{"formula": "Ti8Si5Ge3", "sg": "P2/m", "case": "neutral missing Ge atom (site 1 of 2), 32 atoms/cell", "xc": "DFT-PBE", "density of states within about 0.4 eV of the Fermi energy [states/eV per atom]": 0.644}
{"formula": "MoRuCoPtSi8", "sg": "P2/m", "xc": "WC", "density of states within about 0.4 eV of the Fermi energy [states/eV per atom]": 0.400}
{"formula": "bct Sn", "sg": "I4/mmm", "xc": "DFT-r2SCAN", "remark": "doubtful: the k-mesh, or the interpolation on it, may be too coarse", "density of states within about 0.4 eV of the Fermi energy [states/eV per atom]": 0.629}
{"formula": "HfNbSnS6", "sg": "P3m1", "case": "Ti incorporated on the Hf sublattice, 1/4 substitution", "xc": "r2SCAN+rVV10+SOC", "density of states within about 0.4 eV of the Fermi energy [states/eV per atom]": 0.260}
{"formula": "fluorite-type CoSi2", "sg": "Fm-3m", "case": "Ga incorporated on the Si sublattice, 1/16 substitution", "xc": "DFT-PBE", "density of states within about 0.4 eV of the Fermi energy [states/eV per atom]": 0.414}
{"formula": "C2Si3", "sg": "Cm", "xc": "GFN1-xTB (tight binding)", "density of states within about 0.4 eV of the Fermi energy [states/eV per atom]": 0.053}
{"formula": "SrCa3Pd4In2", "sg": "P1", "xc": "DFT-PBEsol", "density of states within about 0.4 eV of the Fermi energy [states/eV per atom]": 0.443, "ΔH_mix relative to Sr2Pd2In (C2/c) and Ca2Pd2In (C2/c) [meV atom⁻¹]": 5.556}
{"formula": "Ti2SeS", "sg": "Pmm2", "case": "Br incorporated on the S sublattice, 1-in-8 substitution, +1.2% biaxial epitaxial strain on (010), i.e. {11-20} referred to the hexagonal parent cell", "xc": "DFT-PBE", "density of states within about 0.4 eV of the Fermi energy [states/eV per atom]": 0.351}
{"formula": "Pt2Pd2GeSi3", "sg": "Pm", "case": "Ga incorporated on the Si sublattice (site 2 of 3), doped with 16.7% gallium", "xc": "r2SCAN+rVV10", "density of states within about 0.4 eV of the Fermi energy [states/eV per atom]": 0.230}
{"formula": "FeTi2O4", "sg": "Fd-3m", "xc": "DFT-PBE", "remark": "doubtful", "density of states within about 0.4 eV of the Fermi energy [states/eV per atom]": 0.725, "spin polarization ratio near the Fermi energy [%]": -67.85, "max. atomic spin moment ms [Bohr magnetons]": 3.309}
{"formula": "Mo3B2", "sg": "P4/mbm", "xc": "DFT-PBE", "density of states within about 0.4 eV of the Fermi energy [states/eV per atom]": 0.536}
{"formula": "VNiSi", "sg": "F-43m", "xc": "DFT (LDA)", "remark": "doubtful", "density of states within about 0.4 eV of the Fermi energy [states/eV per atom]": 0.999, "spin polarization ratio near the Fermi energy [%]": 65.56}
{"formula": "Ge2SiC", "sg": "P3m1", "case": "neutral C interstitial, 36-atom cell", "xc": "DFT (LDA)", "density of states within about 0.4 eV of the Fermi energy [states/eV per atom]": 0.227}
{"formula": "NbSiC2", "sg": "P63mc", "case": "neutral O interstitial, 32-atom cell", "xc": "BLYP", "density of states within about 0.4 eV of the Fermi energy [states/eV per atom]": 0.367}
{"formula": "RuNi6Al7", "sg": "P4/mmm", "xc": "MS2", "density of states within about 0.4 eV of the Fermi energy [states/eV per atom]": 0.436}
{"formula": "MnVO4", "sg": "Cmmm", "case": "neutral missing Mn atom, 24 atoms/cell", "xc": "DFT-PBEsol", "density of states within about 0.4 eV of the Fermi energy [states/eV per atom]": 0.221, "spin polarization ratio near the Fermi energy [%]": 59.58, "total spin magnetic moment of the cell [Bohr magnetons]": 8.999, "max. atomic spin moment ms [Bohr magnetons]": 2.330}
{"formula": "NbSnS4", "sg": "P-3m1", "case": "Ga incorporated on the Sn sublattice, 1/4 substitution", "xc": "DFT-r2SCAN", "density of states within about 0.4 eV of the Fermi energy [states/eV per atom]": 0.440}
{"formula": "Ti2IrPtSi4", "sg": "Pm", "case": "Hf incorporated on the Ti sublattice (site 1 of 2), doped with 12.5% hafnium, biaxially strained by +1.5% in the ordered crystal's own (100) plane", "xc": "LAK", "density of states within about 0.4 eV of the Fermi energy [states/eV per atom]": 0.424}
{"formula": "Pt2Ge", "sg": "P31m", "case": "neutral Ge vacancy (site 1 of 2), 27-atom cell", "xc": "DFT-r2SCAN", "density of states within about 0.4 eV of the Fermi energy [states/eV per atom]": 0.369}
{"formula": "BaPd2PAs", "sg": "Cm", "xc": "DFT-PBEsol", "density of states within about 0.4 eV of the Fermi energy [states/eV per atom]": 0.403}
{"formula": "TaSTe", "sg": "P-6m2", "xc": "DFT (LDA)", "remark": "doubtful", "density of states within about 0.4 eV of the Fermi energy [states/eV per atom]": 0.788}
{"formula": "MoNbS2Se2", "sg": "P-6m2", "xc": "GFN1-xTB (tight binding)", "density of states within about 0.4 eV of the Fermi energy [states/eV per atom]": 0.590}
{"formula": "SrPd2PAs", "sg": "P4mm", "case": "K incorporated on the Sr sublattice, doped with 25% potassium", "xc": "DFT-r2SCAN", "density of states within about 0.4 eV of the Fermi energy [states/eV per atom]": 0.346}
{"formula": "D022 VAl3", "sg": "I4/mmm", "case": "neutral N interstitial, 36 atoms/cell", "xc": "DFT (LDA)", "density of states within about 0.4 eV of the Fermi energy [states/eV per atom]": 0.372}